| compound | symmetry | functional | result |
|---|---|---|---|
| Cu2U3S7 | P6_3 | r2SCAN shifted to the HSE06 gap | ordinary-ray index of refraction at a wavelength of 589 nm 3.38; refractive index n in the crystallographic c direction at λ = 589 nm 3.13 |
| Co3Sb(PO4)4 | Pm | r2SCAN+U shifted to the HSE06 gap | index of refraction at 44° to the b-axis for a wavelength of 589 nm 1.90; index of refraction at 49° to the b-axis for a wavelength of 589 nm 1.83; 589 nm refractive index for polarization 23° off the c-axis 1.99 |
| SrFeN2 | P-1 | r2SCAN shifted to the HSE06 gap | n (λ = 589 nm, E at 19° to a) 2.71; index of refraction at 35° to the b-axis for a wavelength of 589 nm 2.75; 589 nm refractive index for polarization 14° off the c-axis 3.77 |
| CsNbO(P2O7) | P2_1/c | r2SCAN shifted to the HSE06 gap | n (λ = 589 nm, E at 44° to a) 1.65; b-axis refractive index at 589 nm 1.68; 589 nm refractive index for polarization 34° off the c-axis 1.69 |
| Cu2Te2O5Br2 | P-4 | r2SCAN shifted to the HSE06 gap | ordinary-ray index of refraction at a wavelength of 589 nm 2.14; refractive index n in the crystallographic c direction at λ = 589 nm 2.29 |
| BaMgS2 | Cmcm | r2SCAN+rVV10 shifted to the HSE06 gap | index of refraction for a-polarized light (589 nm) 2.18; b-axis refractive index at 589 nm 2.18; refractive index n in the crystallographic c direction at λ = 589 nm 2.15 |
| marcasite-type RuAs2 | - | r2SCAN shifted to the HSE06 gap | index of refraction for a-polarized light (589 nm) 5.02; b-axis refractive index at 589 nm 5.36; refractive index n in the crystallographic c direction at λ = 589 nm 4.66 |
| CaMgZnF6 | P-31c | r2SCAN shifted to the HSE06 gap | ordinary-ray index of refraction at a wavelength of 589 nm 1.43; refractive index n in the crystallographic c direction at λ = 589 nm 1.42 |